compound; space group; case; theory; remark; result
ZrTiSnSe6 (zirconium titanium tin selenide); Cm; freestanding sheet, 1 layer thick; SevenNet-0 (machine-learned potential); doubtful: it includes the strain energy of another functional's geometry; E_f -0.9 eV atom⁻¹
Ag6SnSb (silver tin antimonide); Pmm2; Zn at the Sn position, 1/4 substitution; MACE-MPA-0 (machine-learned potential); -; ΔE_sub 0.1 eV
Mg3CuCl8 (magnesium copper chloride); P2/m; -; PBE+D3(BJ); -; "lattice parameter a 5.808 Å; cell length b 7.144 Å; lattice constant c 6.211 Å; density ρ 2.706 g/cm3; average nearest-neighbour interatomic distance 2.466 Å; β angle of the conventional unit cell 90.36 deg"
Be5Zr; P6/mmm; -; PBE; -; "elastic stiffness constant C33 269.3 GPa; elastic stiffness constant C44 160.0 GPa; νH 0.154; polycrystalline longitudinal elastic wave velocity vl 8.768 km/s; vt (polycrystal) 5.609 km/s; Debye temperature from elastic constants 840.9 K"